Computed values

Calculations on Va_V⁰ (site 2 of 6) in V16SiC4 in C2/m (vs. pure elements, 42 atoms/cell) with r²SCAN+D3(BJ)-ATM yield a formation energy E_f of 4.58 eV.
With MS1, we obtain for Nb_Si (site 2 of 2) in alpha-Si3N4 in P31c (substituted fraction x = 1/24) (remark: doubtful: differences from other cells or methods may come from unequal k-meshes, smearings or other settings) a highest spin magnetic moment among all atomic sites of 0.703 μB.
With HISS, we obtain for a two-dimensional crystal of H3CdSI3 in P1 (1-layer-thick film) a computed band gap E_g of 4.29 eV.
With r2SCAN meta-GGA, we obtain for Cl substituting for S in BaCu3S3 in R-3 (1 in 12) a length of lattice vector a of 6.761 Å, a lattice parameter c of 22.10 Å, a doped-site bond distance d_avg, averaged over the 4 nearest neighbours of 2.959 Å and a ΔV/V (per-atom volumes) of 1.999 %.
With rVV10, we obtain for a two-dimensional crystal of LuOBr in R-3m (2 ML) a computed band gap E_g of 3.64 eV.
With MACE-MPA-0 (machine-learned potential), we obtain for HfZr2Rh2NiAl3 in Amm2 a Hill shear modulus of 42.96 GPa, a Young's modulus (Voigt–Reuss–Hill average) of 117.5 GPa, a Poisson's ratio ν_H in the Hill approximation of 0.367, a longitudinal sound velocity v_l (polycrystalline) of 5.120 km s⁻¹, an aggregate shear-wave velocity V_S of 2.344 km s⁻¹ and a θ_D from elastic constants of 307.9 K.
With DFT (PBEsol), we obtain for the (1 0 0) CeTiGe surface in I4/mmm (t_film = 4.0 Å) an E_vac − E_F of 3.11 eV.
With r2SCAN meta-GGA, we obtain for the (1 1 0) In6HgTe4 surface in P-1 (t_film = 4.0 Å) a surface energy σ of 0.16 J/m^2.